reaction of adsorbed Zn(C2H5)2F with adsorbed MoOF3 to form adsorbed MoO(C2H5)F3 and Zn(C2H5)F on Mo(110) / harmonic transition-state theory on RPBE//rev-vdW-DF2 (remark: a bond is so stretched that an adsorbate may be little more than its pieces; the barrier may be far too high, as the path may not begin at the reactant's lowest pose; only an estimate, as no saddle converged) / log10 of the forward rate coefficient in s⁻¹ per surface site at 200 °C, for unit coverages of the reactants -4.3 / log10 of the forward rate coefficient in s⁻¹ per surface site at 300 °C, for unit coverages of the reactants -1.4 / log10 of the forward rate coefficient in s⁻¹ per surface site at 400 °C, for unit coverages of the reactants 0.7